DFT results

crystal	symmetry	system	method	remark	result
ZnSnP0.5Sb1.5	I-42d	random solid solution	r2SCAN+rVV10	-	mixing energy 28.3 meV/atom; interaction parameter 0.302 eV per shared site; density 5.54 g/cm³; volume above Vegard's law -0.2 %
Ge0.744Sn0.256	Fd-3m	random alloy	DFT (r2SCAN)	-	mixing energy 46.9 meV/atom; interaction parameter 0.246 eV per shared site; density 5.44 g/cm³; volume above Vegard's law 0.4 %
Cd0.364Zn0.636Se	P63mc	random alloy	r2SCAN+rVV10	-	mixing energy 10.7 meV/atom; interaction parameter 0.093 eV per shared site; density 5.48 g/cm³; volume above Vegard's law -0.3 %
Tb0.75Nb0.25B2	P6/mmm	random solid solution	DFT (r2SCAN)	-	mixing energy -17.0 meV/atom; interaction parameter -0.271 eV per shared site; density 7.99 g/cm³; volume above Vegard's law -1.0 %
Ga0.375In0.625Se	R3m	random solid solution	r2SCAN+rVV10	-	mixing energy 11.7 meV/atom; interaction parameter 0.100 eV per shared site; density 5.32 g/cm³; volume above Vegard's law 0.3 %
Zn0.5Mg0.5V2O6	C2/m	random solid solution	DFT (r2SCAN)	-	mixing energy 0.3 meV/atom; interaction parameter 0.011 eV per shared site; density 4.01 g/cm³; volume above Vegard's law -0.1 %
Sr0.5Ca0.5SiO3	P-1	random solid solution	DFT (r2SCAN)	-	mixing energy 3.6 meV/atom; interaction parameter 0.072 eV per shared site; density 3.48 g/cm³; volume above Vegard's law 0.1 %
Ba0.743Pb0.257Se	Fm-3m	random solid solution	r2SCAN+rVV10	-	mixing energy 14.6 meV/atom; interaction parameter 0.153 eV per shared site; density 5.68 g/cm³; volume above Vegard's law 0.3 %
Ru0.35Mo0.65S2	R3m	random solid solution	r2SCAN+rVV10	-	mixing energy 5.4 meV/atom; interaction parameter 0.071 eV per shared site; net spin moment 0.03 μB/atom; density 4.95 g/cm³; volume above Vegard's law 1.3 %
Ca0.333Sr0.667Ta2O6	Pnma	random solid solution	DFT (r2SCAN)	-	mixing energy 4.1 meV/atom; interaction parameter 0.168 eV per shared site; density 7.55 g/cm³; volume above Vegard's law 0.1 %
Fe0.5W1.5B	I4/mcm	random solid solution	DFT (r2SCAN)	The cell didn't keep the structure that is given, since the atoms of one kind of site moved 0.16 Å together, so its values are those of a distorted form	mixing energy 70.9 meV/atom; interaction parameter 0.567 eV per shared site; net spin moment 0.40 μB/atom; density 14.96 g/cm³; volume above Vegard's law 1.9 %
Sc0.5La0.5Pd3	Pm-3m	random alloy	DFT (r2SCAN)	-	mixing energy 8.4 meV/atom; interaction parameter 0.135 eV per shared site; density 9.98 g/cm³; volume above Vegard's law 0.2 %